{"compound": "the reaction CH3CH2OH* + Cl* → CH3CH2O* + HCl* on Mo(110)", "method": "harmonic transition-state theory on RPBE//rev-vdW-DF2", "log10 of the site-normalized forward rate constant in s⁻¹ at unit coverages, 200 °C": -0.7, "log10 of the site-normalized forward rate constant in s⁻¹ at unit coverages, 300 °C": 1.8, "log10 of the site-normalized forward rate constant in s⁻¹ at unit coverages, 400 °C": 3.5, "log10 of the site-normalized backward rate constant in s⁻¹ at unit coverages, 300 °C": 7.1}
{"compound": "the reaction Ru(cymene)(chd)* → Ru(cyclo[C(CH(CH3)2)CHCHC(CH2)CHCH])(chd)* + H* on Ru(0001) precovered with 3.8 NH per nm²", "system": "1.59 nm² cell, chd: 1,3-cyclohexadiene, cymene: p-cymene", "method": "harmonic transition-state theory on RPBE//rev-vdW-DF2", "remark": "may be too fast, as any rise to the separated fragments isn't counted; the reactant is unbound in this method, so this means little", "log10 k_fwd (s⁻¹) at 200 °C": -5.2, "log10 k_fwd (s⁻¹) at 300 °C": -2.1, "log10 k_fwd (s⁻¹) at 400 °C": 0.1}
{"compound": "N2O(ads) → N2(ads) + O(ads) on the Rh(111) surface", "method": "harmonic transition-state theory on r2SCAN+rVV10//rev-vdW-DF2", "remark": "the same calculation in rev-vdW-DF2 missed its lab check on barriers; the slab's lower magnetic state isn't used", "log10 k_fwd (s⁻¹) at 200 °C": 11.3, "log10 k_fwd (s⁻¹) at 300 °C": 11.8, "log10 k_fwd (s⁻¹) at 400 °C": 12.1, "log10 of the site-normalized backward rate constant in s⁻¹ at unit coverages, 300 °C": -12.6, "log10 of the reaction probability per gas-surface collision at 300 °C": 0.0}